Computed values

1. monoclinic ordered Sn0.5Ge0.5Se0.5Te0.25S0.25 [#6]: optB88-vdW electron band mass 0.30 m_0
2. trigonal CdPbSeTe [#156], (11-20)-oriented surface, thickness t = 6.9 Å: optB88-vdW electron affinity χ 3.63 eV
3. tetragonal Fe3MnPtNi [#99], (110)-oriented surface, thickness t = 5.4 Å: DFT (PBEsol) magnetic moment per atom 2.23 μB/atom
4. rhombohedral ordered SrClBr0.5I0.5 [#160], (11-20)-oriented surface, thickness t = 9.6 Å: DFT (PBE) nearest-neighbor distance averaged over all atoms 2.952 Å, geometric slab thickness excluding atomic radii 9.264 Å, minimum nearest-neighbour distance 2.743 Å
5. chalcopyrite silver aluminium sulfide [#122], (110)-oriented surface, thickness t = 8.0 Å: PW91 electron affinity χ 4.03 eV
6. huanzalaite (magnesium tungstate), (001)-oriented surface, thickness t = 7.4 Å: DFT (PBEsol) nearest-neighbor distance averaged over all atoms 1.850 Å, geometric slab thickness excluding atomic radii 6.786 Å, minimum nearest-neighbour distance 1.767 Å
7. hexagonal ordered Sn0.5Ge0.5 [#187]: WC DOS within ~0.2 eV of EF 0.040 states/eV per atom
8. Cd3SeTe2 [I-4m2], (100) surface, 6.7 Å film: HSE06 hybrid DFT computed lowest direct bandgap 2.185 eV
9. Ti2CN [P4/mmm], neutral Ti vacancy (next to 4 C and 2 N), 32-atom cell: DFT (PBEsol) average nearest-neighbor outward relaxation at the defect site 0.049 Å, displacement d_max of the most displaced host atom 0.072 Å
10. TiSi [Cmmm], (010) surface, 8.1 Å film: DFT-LDA nearest-neighbor distance averaged over all atoms 2.601 Å, geometric slab thickness excluding atomic radii 6.082 Å, minimum nearest-neighbour distance 2.600 Å
11. rhombohedral ordered Sr0.5Ca0.5Cl2 [#166]: AM05 computed E_gap 5.13 eV
12. TiTa3O8 [P2/m]: r2SCAN meta-GGA DOS within ~0.4 eV of EF 0.380 states/eV per atom, spin polarisation of the electronic states near the Fermi level 29.82 %, maximum site-projected spin moment 0.537 μ_B
13. Ag2S [Cmcm], (100) surface, 9.3 Å film: DFT (PBEsol) computed lowest direct bandgap 1.620 eV; vs experimental value: bulk Ag2S (monoclinic, P21/c): band gap = 1.0 eV
14. tetragonal TaCo2Al [#123], (110)-oriented surface, thickness t = 5.9 Å: PET-OMat-S (machine-learned potential) surface energy per unit area 2.19 J/m²
15. Zr2InC MAX phase [P63/mmc], neutral In vacancy, 32-atom cell, from the pure elements: PET-OMat-S (machine-learned potential) ΔEf 2.17 eV
16. full-Heusler MnNi2Sb, (110)-oriented surface, thickness t = 4.2 Å: DFT-LDA magnetic moment per atom 1.08 μB/atom